Computed values

formula & space group & theory & remark & result \\
\hline
I4/mmm VNi3(101) on top of Fd-3m La2Hf2O7(110) & - & r²SCAN+rVV10 with HSE06 band edges & this method failed a lab check: a barrier's change between two metals on one substrate & Schottky barrier to the conduction band 1.54 eV; Schottky barrier to the valence band 4.36 eV \\
film of P-3m1 TiSe2(0001) on Fm-3m Cs2TeCl6(111) & - & r²SCAN+rVV10 & - & closest atomic contact across the interface 3.49 Å; interface dipole 0.192 eV \\
film of R-3m PtCoO2(0001) on R-3m RbLaS2(0001) & - & r²SCAN+rVV10 & this method failed a lab check: work of separation & work of interfacial separation 0.843 J/m^2 \\
Fm-3m CrN(100)/Pca2_1 PtGeSe(010) heterointerface & - & r²SCAN+rVV10 with HSE06 band edges & - & hole barrier from CrN into PtGeSe -0.235 eV; electron barrier from PtGeSe into CrN 0.486 eV \\
Cr2Mn3Ga & P-3m1 & r2SCAN & - & compression modulus 86 GPa \\
InAlTe3 & Cc & HSE06 & - & Nv*K* (electrons, HSE06) 2.3; minimum eigenvalue of the electron effective mass tensor at the HSE06 level 0.21 m0; HSE06 electron effective mass along the heaviest direction 0.46 m0; smallest HSE06 direct gap between the first and second conduction bands near the band edge 0.18 eV; assured Fermi surface complexity factor for electrons from HSE06 2.3; assured DOS mass md* for electrons from HSE06 0.54 m0 \\
film of Fm-3m NiSi2(110) on R-3m LiRhO2(0001) & - & r²SCAN+rVV10 & this method failed a lab check: work of separation & work of interfacial separation 0.576 J/m^2 \\
Pnnm OsP2(010) on P63/mmc MoSe2(0001) & - & r²SCAN+rVV10 with HSE06 band edges & - & hole barrier from OsP2 into MoSe2 -0.657 eV; electron barrier from MoSe2 into OsP2 -0.681 eV \\
KCl(001)/Ca(111) interface & - & r²SCAN+rVV10 & this method failed a lab check: a work of adhesion's change between two substrates & work of separation (WoS) 0.250 J/m^2; work of adhesion Wad (at most 2γ_metal) 0.250 J/m^2; wetting angle θ 124 degrees \\
Fm-3m Rh(100) on F-43m InP(110), fit 4 & - & r²SCAN+rVV10 & - & closest atomic contact across the interface 2.24 Å; interface dipole 0.196 eV \\
Im-3m Cs(110) on top of Pnma Ca2Ge(100) & - & r²SCAN+rVV10 with HSE06 band edges & this method failed a lab check: a barrier's change between two metals on one substrate & Schottky barrier to the conduction band 0.182 eV; Schottky barrier to the valence band 0.513 eV \\
film of Fm-3m ZrN(100) on Fd-3m C(111), coincidence cell 3 & - & r²SCAN+rVV10 & - & closest atomic contact across the interface 2.30 Å \\
Ni8 P2 Si1 & Immm, No. 71 & r2SCAN & - & D_calc 7.90 g/cm3; energy relative to the most stable decomposition products 57 meV per atom; cohesion energy 4.84 eV/atom; electronic density of states at the Fermi level N(EF) 0.55 per eV per atom \\
ReTc–SiO2 interface & - & r2SCAN & a learned potential made the glass & effective workfunction Φ_eff 4.15 eV; vacuum work function of the separated metal slab 4.18 eV; unrelaxed interfacial separation energy per unit area 1.37 J/m^2 \\
monolayer BiOCl stacked on monolayer WTeSe & - & r²SCAN+rVV10 with HSE06 band edges & this method failed a lab check: barrier for holes & hole barrier from WTeSe into BiOCl 2.78 eV \\
film of Pbam Bi2Al4O9(010) on P2_1/c La2Si2O7(011) & - & r²SCAN+rVV10 & - & work of interfacial separation 1.10 J/m^2; closest atomic contact across the interface 2.39 Å; interface dipole 1.32 eV \\
InAs/In0.25Al0.75As0.25Sb0.75 on InAs(001) & - & HSE06+SOC & - & electron barrier from InAs into In0.25Al0.75As0.25Sb0.75 1.39 eV; hole barrier from InAs into In0.25Al0.75As0.25Sb0.75 -0.234 eV; calculated bandgap of InAs 0.300 eV; calculated bandgap of In0.25Al0.75As0.25Sb0.75 1.46 eV \\
film of R-3 TiNb3O6(10-11) on F-43m SiGe(110) & - & r²SCAN+rVV10 & - & work of interfacial separation 1.67 J/m^2; closest atomic contact across the interface 1.69 Å; interface dipole -1.15 eV \\
β-Al1.5Ga0.5O3/β-Ga2O3 heterojunction (substrate: β-AlGaO3(010)) & - & a dielectric-dependent hybrid+SOC & - & electron barrier from β-Al1.5Ga0.5O3 into β-Ga2O3 -1.55 eV; calculated bandgap of β-Al1.5Ga0.5O3 6.93 eV; calculated bandgap of β-Ga2O3 5.23 eV \\
Pnma YScO3(100)/Pnma NaMgF3(001) heterointerface & - & r²SCAN+rVV10 with HSE06 band edges & - & hole barrier from YScO3 into NaMgF3 3.63 eV; electron barrier from NaMgF3 into YScO3 0.327 eV \\
Ru in Cu at 600 K & - & r2SCAN & - & GB segregation free energy -0.176 eV; grain boundary segregation energy for the lowest-energy site -0.251 eV; solute misfit volume 3.06 Å3 \\
CuPt-ordered Ga2AsP & R3m & r²SCAN+rVV10 & - & atomic volume 21.3 A^3/atom \\
Fd-3m SrPd2(100) on R-3m NaLuS2(10-14) & - & r²SCAN+rVV10 & - & closest atomic contact across the interface 2.48 Å; interface dipole 0.709 eV \\
Mn4CoNi3Ge4 & Pm & r2SCAN & - & atomic volume 13.3 A^3/atom \\